We ran r2SCAN on MgInCu (#129) and found that its ρ is 5.947 g/cm^3, its mean distance to the closest neighbouring atom is 2.775 angstrom, its lattice parameter a is 3.118 angstrom, its cell parameter along the c axis is 11.64 angstrom and its average In-site bond length (14 nearest neighbors) is 3.386 angstrom.

We ran HSE06 on AgCu3O2 (#3) (on the lattice of InCu3O2) and found that its theoretical minimum direct energy gap is 1.562 eV.

When KRbAg2O4 (#38) is calculated with LAK, the theoretical band gap is 1.37 eV.

We ran r²SCAN+D3(BJ) on lithium uranate (#139) and found that its formation energy from the elements is -2.71 eV per atom. In the lab, Li2UO4 (Pnma) shows a formation enthalpy of -1967.4 kJ/mol, or -2.913 eV/atom (298.15 K, solution calorimetry).

When Hg2Zn3STe4 (#160) (on the lattice of Cd2Zn3STe4) is calculated with HISS, the theoretical band gap is 0.80 eV.

We ran rSCAN on ScInN2 (P-4m2) and found that its volume per atom is 15.0 Å3/atom.

We ran PBEsol on LiAg4H5 (#87) (remark: without LO-TO splitting) and found that its highest-frequency Γ mode without LO–TO splitting is 1191 cm-1.

When CaPbSe2 (P4/mmm) is calculated with r2SCAN, the formation energy from the elements is -1.49 eV per atom.